1. amorphous oxide of Ga and Zn in the atomic ratio 1:5, Zn atom (bonded to 4 O; 2.64 Å from the defect) at interstitial H (charge +1; as a hydroxyl; nearest metals Zn at 2.5 Å, Zn at 2.6 Å, Zn at 2.6 Å, Zn at 2.7 Å and Zn at 2.7 Å): LAK on r2SCAN geometries (remark: such values missed their lab check; a learned potential made the glass; includes a lasting rearrangement of the glass) ⁶⁷Zn NQCC (C_Q) 17.2 MHz
2. amorphous oxide of Ga and Zn in the atomic ratio 1:2, Zn atom (bonded to 4 O; 3.11 Å from the defect) at an O vacancy (charge +2; the missing O was bonded to 1 Ga and 2 Zn; nearest metals Zn at 2.3 Å, Zn at 2.6 Å, Ga at 2.9 Å, Zn at 3.1 Å and Zn at 3.1 Å): r²SCAN (remark: such values missed their lab check; a learned potential made the glass; the sign means little, as η is near 1) ⁶⁷Zn NQCC (C_Q) 17.1 MHz, electric-field-gradient (EFG) asymmetry η 0.96
3. amorphous In-Zn oxide (In:Zn = 1:5), Zn atom (bonded to 4 O at 1.88 to 2.12 Å), defect-free, quenched sample 6: r2SCAN with semicore states (remark: such values missed their lab check; a learned potential made the glass) ⁶⁷Zn NQCC (C_Q) -27.3 MHz
4. amorphous Ga-Zn oxide (Ga:Zn = 1:1), Zn atom (bonded to 3 O and 1 H; to 4 O without the defect; 1.88 Å from the defect) at an O vacancy holding one H (charge -1; as H on metal; the missing O was bonded to 1 Ga and 2 Zn; nearest metals Ga at 1.7 Å, Zn at 2.0 Å, Zn at 2.3 Å, Zn at 2.8 Å and Ga at 3.6 Å): LAK on r2SCAN geometries (remark: such values missed their lab check; a learned potential made the glass; it may ionize in a larger cell; metals trap two of the electrons) ⁶⁷Zn NQCC (C_Q) -25.1 MHz
5. amorphous oxide of In and Zn in the atomic ratio 1:2, Zn atom (bonded to 4 O; 2.75 Å from the defect) at an O vacancy holding two H (charge 0; as two H on metals; the missing O was bonded to 1 In and 3 Zn; nearest metals Zn at 1.8 Å, In at 1.8 Å, Zn at 2.2 Å, Zn at 2.7 Å and In at 3.2 Å): HSE06 on r2SCAN geometries (remark: such values missed their lab check; a learned potential made the glass) ⁶⁷Zn NQCC (C_Q) 25.2 MHz